Calculated properties

crystal; symmetry; case; method; result
tantalum pentoxide; Pmmn, No. 59; -3% uniaxial deformation along [001]; DFT (PBEsol); "longest distance from Ta to its first shell of neighbours 2.226 Å; mean transverse strain 0.259 %"
TaNbP2; Pmm2, No. 25; +0.8% uniaxial deformation along [010]; DFT (PBE); "longest distance from Ta to its first shell of neighbours 2.549 Å; mean transverse strain -0.299 %"
M'-type yttrium tantalate; -; 15 GPa; DFT (PBE); "longest distance from Ta to its first shell of neighbours 2.217 Å; change in volume -8.659 %"
TaTiWMo; Pmmn, No. 59; -; r2SCAN meta-GGA; longest distance from Ta to its first shell of neighbours 2.808 Å